{"compound": "monoclinic ZrSn2S5Se", "space_group": "Cm", "method": "HSE06", "remark": "doubtful", "harmonic mean of the directional hole effective masses [m_0]": 0.402}
{"compound": "rhombohedral PbSnSSe", "space_group": "R3m", "method": "mBJ", "remark": "doubtful", "harmonic mean of the directional hole effective masses [m_0]": 0.113}
{"compound": "tetragonal MgAs2", "space_group": "I4122", "method": "GGA-PBEsol", "harmonic mean of the directional hole effective masses [m_0]": 0.244, "isotropic shear modulus μ (Hill approximation) [GPa]": 16.29, "E_VRH [GPa]": 43.13, "elastic constant C11 [GPa]": 45.99, "elastic constant C12 [GPa]": 36.99}
{"compound": "tetragonal YAsV2O8", "space_group": "I-4m2", "method": "r²SCAN+D3(BJ)-ATM", "harmonic mean of the directional hole effective masses [m_0]": 1.527}
{"compound": "rhombohedral SrTe2O6", "space_group": "R3", "method": "GGA-PBEsol", "harmonic mean of the directional hole effective masses [m_0]": 7.515}
{"compound": "monoclinic Fr2Na3I2Cl3", "space_group": "Cm", "method": "HISS", "remark": "doubtful", "harmonic mean of the directional hole effective masses [m_0]": 1.600}
{"compound": "PbHg3S4", "space_group": "I-42m", "method": "LDA", "harmonic mean of the directional hole effective masses [m_0]": 1.150}
{"compound": "tetragonal NaHgSbTe4", "space_group": "I-4", "method": "r²SCAN", "remark": "doubtful", "harmonic mean of the directional hole effective masses [m_0]": 0.960}
{"compound": "cubic BaSrCdMoO6", "space_group": "F-43m", "method": "EV93", "remark": "doubtful", "harmonic mean of the directional hole effective masses [m_0]": 0.695}
{"compound": "tetragonal HfPtO4", "space_group": "I41md", "method": "SG4", "harmonic mean of the directional hole effective masses [m_0]": 1.541, "isotropic shear modulus μ (Hill approximation) [GPa]": 81.61, "E_VRH [GPa]": 219.8, "elastic constant C11 [GPa]": 457.4, "elastic constant C12 [GPa]": 24.40}
{"compound": "Sr2LuBiO6", "space_group": "Fm-3m", "method": "r²SCAN", "remark": "doubtful", "harmonic mean of the directional hole effective masses [m_0]": 0.916}
{"compound": "tetragonal Mg2PAt", "space_group": "I-42d", "method": "TASK", "remark": "doubtful", "harmonic mean of the directional hole effective masses [m_0]": 1.294}
{"compound": "monoclinic MgCd2ZnO4", "space_group": "Cm", "method": "GGA-PBEsol", "harmonic mean of the directional hole effective masses [m_0]": 0.306, "isotropic shear modulus μ (Hill approximation) [GPa]": 27.20, "E_VRH [GPa]": 75.68, "Poisson's ratio (Voigt–Reuss–Hill average)": 0.391, "polycrystalline P-wave velocity [km/s]": 5.161, "isotropic aggregate V_S [km/s]": 2.183}
{"compound": "rhombohedral Cd4ZnSTe4", "space_group": "R3m", "method": "TASK", "harmonic mean of the directional hole effective masses [m_0]": 0.317}
{"compound": "tetragonal KBaSeI", "space_group": "P4/mmm", "method": "LDA", "remark": "doubtful", "harmonic mean of the directional hole effective masses [m_0]": 0.461}
{"compound": "monoclinic Sr2As2O2Te2Se", "space_group": "C2/m", "method": "AK13", "harmonic mean of the directional hole effective masses [m_0]": 0.294}
{"compound": "trigonal GaB2NP2", "space_group": "P3m1", "method": "MS2", "harmonic mean of the directional hole effective masses [m_0]": 0.401}
{"compound": "tetragonal ordered AgI0.75Br0.25", "space_group": "I-42m", "method": "r²SCAN", "harmonic mean of the directional hole effective masses [m_0]": 0.511}
{"compound": "monoclinic MgAuO2", "space_group": "C2/m", "method": "r²SCAN", "harmonic mean of the directional hole effective masses [m_0]": 0.553}
{"compound": "Sr2MnSO6", "space_group": "Fm-3m", "method": "HSE06", "remark": "not the ground state; doubtful", "harmonic mean of the directional hole effective masses [m_0]": 0.891}
{"compound": "tetragonal LiY2AuO2Te2", "space_group": "P-4m2", "method": "TASK", "harmonic mean of the directional hole effective masses [m_0]": 0.492}
{"compound": "orthorhombic InGaSe3", "space_group": "Cmc21", "method": "rVV10", "harmonic mean of the directional hole effective masses [m_0]": 0.570, "isotropic shear modulus μ (Hill approximation) [GPa]": 11.32, "E_VRH [GPa]": 30.64, "Poisson's ratio (Voigt–Reuss–Hill average)": 0.353}
{"compound": "triclinic LiMgBO3", "space_group": "P-1", "method": "optPBE-vdW", "harmonic mean of the directional hole effective masses [m_0]": 2.441}
{"compound": "monoclinic YScIn2N4", "space_group": "P2/m", "method": "r²SCAN", "remark": "doubtful", "harmonic mean of the directional hole effective masses [m_0]": 0.440}